Compound; Symmetry; Case; Functional; Remark; Result
pair of neutral Ge and Rb atoms in vacuum; -; lowest electronic state found, unrestricted calculation; scalar-relativistic Hartree-Fock; unlike r2SCAN's; Nα − Nβ at R = 0.8 Å 3
gas-phase reaction SiH2I2 + HCl → SiHClI2 + H2; -; -; ωB97M-V//ωB97X-D3(BJ); -; "Eckart transmission coefficient for the highest-energy transition state at 100 °C 1.8; Eckart transmission coefficient for the highest-energy transition state at 200 °C 1.4; Eckart transmission coefficient for the highest-energy transition state at 300 °C 1.3; Eckart transmission coefficient for the highest-energy transition state at 400 °C 1.2"
α-quartz SiO2(0001) slab with 7.0 HF adsorbed per nm² of its initially bare, Si–O–Si-bridged face; -; removal of one surface atom as H2O(g), lateral cell area of 1.44 nm²; r2SCAN+rVV10; "not checked against measurements; a rebuilt layer, which a real surface needn't reach; an upper bound"; E_removal (easiest site found, any ligands from the surface) 0.25 eV
second transition state in the aqueous cleavage of the Ge-Ge bond of GeH2(GeH3)-GeH3 (a cluster model of germanium) by F⁻; -; "3 further explicit waters, etchant at 1 mol/L, direct path with no adduct; at this point: Ge-O forms and H transfer"; B3LYP-D4/C-PCM; -; "Ge–Ge distance to the leaving group 4.363 Å; unsigned wavenumber of the imaginary mode 1413 cm^-1; bond-forming Ge–O distance 2.192 Å; ∠(incoming group···central atom–leaving group) 42 °"
5-atom Ta cluster on the bare α-Al2O3(0001) surface; -; without surface reaction; DFT-PBEsol; "the same calculation in r2SCAN+rVV10 missed its lab check; the flat form isn't level"; energy of the heaped or upright form less the flat-lying form -0.27 eV
pseudomorphic Al0.25Ga0.75N on GaN(0001); -; mean line of the regular Ga atoms inside the Al0.25Ga0.75N in a stack; r2SCAN ΔSCF on HSE06 geometries; "one small model of the interface; the alloy is an ordered stand-in; includes this model's interface dipole"; Ga 2p core-electron binding energy shift (ΔCEBE), with the GaN interior average set to zero 0.10 eV
Si2N2O; Cmc2_1, #36; defect pair of B at the Si position and a vacant N site, charge 0, atom: B with 1 O at 1.38 Å and 2 N at 1.46 to 1.49 Å, part of the defect; r2SCAN ΔSCF; such values missed their lab check, which had only other elements; "B 1s XPS chemical shift vs. B on the Si site (q = -1) 1.08 eV; initial-state contribution to the B 1s core-level shift relative to substitutional B on the Si site in charge state -1 1.00 eV; final-state screening term in ΔEB(B 1s) relative to B_Si(q = -1) 0.08 eV"
the reaction Rh(EtCp)(CO)* → Rh(EtCp)* + CO* on Rh(111); -; -; RPBE//rev-vdW-DF2; -; reaction barrier measured from the adsorbed reactant 0.06 eV
gaseous As(OH); -; name: hydroxoarsenic; PBE0-D3(BJ)//ωB97X-D3(BJ); not checked against measurements; "IP_vert 8.63 eV; adiabatic IP 8.47 eV; vertical electron affinity (VEA) 0.64 eV; AEA 0.75 eV; VDE (anion) 0.84 eV"
single Cu atom on freestanding 1H-WS2 monolayer with two adjacent S column vacancies (four S atoms missing); -; -; r2SCAN+rVV10; "this method missed its lab check; a lower state that displaces an atom of the sheet isn't counted"; "−ΔE_ads at the most stable site, relative to the free atom 3.41 eV; E_f at the lowest-energy site (μ_Cu = bulk Cu) 0.73 eV; energy of the most strongly bound site measured from the adatom state on the pristine sheet -1.96 eV"
surface reaction COH_ads → CO_ads + H_ads on single-crystal Co(0001); -; -; harmonic transition-state theory on rev-vdW-DF2; this method missed its lab check on barriers; "log10 of the forward rate coefficient in s⁻¹ at 200 °C 3.8; log10 of the forward rate coefficient in s⁻¹ at 300 °C 5.4; log10 of the forward rate coefficient in s⁻¹ at 400 °C 6.5; lg(k_rev/s⁻¹) at 300 °C, site-normalised, unit coverages -3.2"
amorphous In-Ga oxide (In:Ga = 1:1); -; "In atom (bonded to 5 O; 2.71 Å from the defect) at interstitial H (charge -1; as H on metal; nearest metals In at 1.9 Å, In at 2.3 Å, In at 2.7 Å, In at 3.2 Å and Ga at 3.4 Å)"; DFT-r2SCAN; "such values missed their lab check, which had only other elements; a learned potential made the glass; usually not the lowest form at this charge"; "¹¹⁵In nuclear quadrupole coupling constant (C_Q) 237 MHz; quadrupole asymmetry parameter η 0.16"
Σ25(430) STGB (rotation axis [001]) in face-centered cubic Al; -; -; DFT-PBEsol; not checked against measurements; separation energy 1.97 J m-2
Si(100)-(2×1), with one Cl on each dimer atom; -; "surface Si atom (bonded to 4 Si and Cl; 2.9 Å below the adsorbate-free surface's top heavy atom) beside intact adsorbed imidazole, coverage 0.85 per nm²"; PBEsol ΔSCF on r2SCAN+rVV10 geometries; a bond of the surface opens; "Si 2p3/2 core-level binding energy (CLBE, from the surface's pre-adsorption vacuum level, aligned to one measured peak) 105.30 eV; Si 2p3/2 CLS relative to the substrate component 0.29 eV"
gaseous RuMe; -; name: methylruthenium; ωB97M-V//ωB97X-D3(BJ); -; multiplicity of the electronic ground state 4
bond cleavage in MoO(NH)* yielding MoON* and H* on the Mo/N-terminated (001) facet of β-phase Mo2N; -; -; harmonic transition-state theory on r2SCAN+rVV10//rev-vdW-DF2; the same calculation in rev-vdW-DF2 missed its lab check on barriers; "log10 of the forward rate coefficient in s⁻¹ at 200 °C -3.3; log10 of the forward rate coefficient in s⁻¹ at 300 °C -0.4; log10 of the forward rate coefficient in s⁻¹ at 400 °C 1.7; lg(k_rev/s⁻¹) at 300 °C, site-normalised, unit coverages 3.8"
electron-impact ion-pair formation from gas-phase Ni(CO)3(OH2) producing Ni(CO)3⁻ and H2O⁺; -; -; PBE0-D3(BJ)//ωB97X-D3(BJ); not checked against measurements; 0 K thermochemical limit for the reaction 11.39 eV
gas-phase ion-pair formation e⁻ + Ti(vinyl)(OMe)3 → Ti(OMe)3⁺ + C2H3⁻ + e⁻; -; -; r2SCAN-D4//ωB97X-D3(BJ); not checked against measurements; 0 K thermochemical limit for the reaction 8.71 eV
reaction cyclo[CCHCHCHCH]* → CHCHCHCHC* on Si-terminated C54-TiSi2(111); -; -; r2SCAN+rVV10//rev-vdW-DF2; "the same calculation in rev-vdW-DF2 missed its lab check; the surface itself rearranges"; reaction barrier measured from the adsorbed reactant 1.47 eV
(O2)_i in amorphous In–Ga–Zn–O (In:Ga:Zn = 10:1:1); -; void-edge site that at charge 0 holds triplet O2 bound end-on to Zn, O–Zn = 2.49 Å, distal O not bonded to a metal; HISS; "a learned potential made the glass; not checked against measurements, and a related check on crystals missed; one site in one model; includes a lasting rearrangement of the glass"; "(0/−2) thermodynamic transition level below the conduction band edge 1.06 eV; (0/−1) thermodynamic transition level below the conduction band edge 0.70 eV; (−1/−2) thermodynamic transition level below the conduction band edge 1.42 eV"
Hf5CuSb3; P6_3/mcm, #193; crystal structure from r2SCAN; r2SCAN + Boltzmann transport with a constant relaxation time; "this method missed its lab check on Hall coefficients for a constant mean free path; so anisotropic that a polycrystal's value can lie far from the mean"; "ordinary RH (B ∥ a, B → 0, 295 K) 4.78 ×10⁻¹⁰ m³/C; 295 K low-field ordinary Hall coefficient (B along c, electrons negative, holes positive) -20.6 ×10⁻¹⁰ m³/C; ordinary Hall effect (OHE) coefficient averaged over orientations at 295 K (weak field, negative for electrons) -3.68 ×10⁻¹⁰ m³/C"
amorphous In-Ga-Zn oxide (In:Ga:Zn = 4:2:3); -; "O atom (bonded to 1 Ga and 2 Zn; to 1 In, 1 Ga and 2 Zn without the defect; 3.01 Å from the defect) at an O vacancy (charge +2; the missing O was bonded to 1 In, 2 Ga and 1 Zn; nearest metals In at 2.2 Å, Ga at 2.2 Å, Ga at 2.4 Å, Zn at 3.1 Å and Ga at 3.2 Å)"; DFT-r2SCAN; "such values missed their lab check; a learned potential made the glass; the structure isn't a minimum in HSE06"; "¹⁷O quadrupole coupling constant (C_Q) 3.71 MHz; quadrupole asymmetry parameter η 0.72"
pair of neutral F and As atoms in vacuum; -; ΔE = E_pair − ΣE_atom, lowest electronic state identified; scalar-relativistic PBE0; not checked against measurements; "interaction energy at a separation of 0.15 Å 9931.4 eV; interaction energy at a separation of 0.2 Å 5699.9 eV; interaction energy at a separation of 0.25 Å 3654.4 eV; interaction energy at a separation of 0.3 Å 2418.1 eV; interaction energy at a separation of 0.35 Å 1635.6 eV; interaction energy at a separation of 0.4 Å 1139.6 eV"
single Ga atom on freestanding pristine monolayer TiS2 in the 1T phase; -; -; r2SCAN+rVV10; this method missed its lab check; "−ΔE_ads at the most stable site, relative to the free atom 2.99 eV; transition-state energy for penetration relative to the free atom 0.24 eV; E_f at the lowest-energy site (μ_Ga = bulk Ga) 0.05 eV; energy of the penetration transition state referenced to bulk Ga 3.27 eV"